Compound, System, Theory, Mean bond length from Sb to the ligand's carbonyl O [Å], Mean Sb–O(hydroxo) distance [angstrom], Number of solute–H···OH₂ hydrogen bonds to the outer waters, Number of solute–outer water hydrogen bonds with the solute as acceptor
[Sb(C₅H₇O₂)(OH)₂] in aqueous solution, "seesaw, singlet, ligand bound by 2 carbonyl O; ligand, in any protonation state: acetylacetonate", B3LYP-D4/C-PCM with 12 explicit outer waters, 2.250, 2.034, 2, 5